Calculated properties

Task: estimate the r²SCAN+rVV10 result for one Cu atom on free-standing monolayer 1H-WSe2 with a vacancy of one W and all its six Se neighbours (remark: not checked against measurements; the empty opening is metastable; the atom falls into the opening, which then holds it; a hop in from further out wasn't calculated; leaving the opening costs more).
Answer: through-sheet diffusion barrier from where the atom lands 0.00 eV